First-principles data

At the r²SCAN level, C bound to a monovacancy in Ta (#136) (ground-state Ta vacancy site, C bonded to 7 Ta, strong relaxation moves host Ta off their sites) shows a minimum C-Ta distance of 2.07 angstrom and a d(C–V_Ta) with the vacancy at the nearest ideal Ta site of 1.45 angstrom.